1. interstitial C at the asymmetric 40.5° grain boundary (5 -14 3)/(-5 -13 6) (Σ23) in bcc Mo, site ranked 69 of 82 from the most stable by a learned potential, 0.66 solute atoms per nm²: RPBE (remark: not checked against measurements) energy of segregation from the most favorable bulk Mo site (negative for exothermic segregation) -0.16 eV